## SiH3 on Si-terminated tetragonal WSi2(112) with 14.5 preadsorbed Si atoms/nm², surface cell area 1.24 nm²
rev-vdW-DF2 results
remark: the surface itself rearranges; the search may have missed a lower arrangement of the layer
shortest bond from adsorbate Si to surface Si: 2.35 Å
longest Si-H bond length within the adsorbate: 1.50 Å

## SiI2 adsorbed on Si-terminated Mo3Si(110) precovered with 14.8 N per nm², 1.35 nm² cell
rev-vdW-DF2 results
remark: the surface itself rearranges; the layer rearranges into a lower form than its reference; the layer has a lower arrangement that the search missed; may include a further rebuilding of the surface
shortest bond from adsorbate Si to surface Si: 2.47 Å
shortest bond from adsorbate Si to surface Mo: 2.60 Å
shortest bond from adsorbate I to surface Mo: 3.27 Å
longest I-Si bond length within the adsorbate: 2.61 Å

## atomic Si adsorbed on Co/Si-terminated CoSi(100) precovered with 13.7 Si per nm², surface cell area 1.17 nm²
rev-vdW-DF2 results
remark: the surface itself rearranges
shortest bond from adsorbate Si to surface Si: 2.43 Å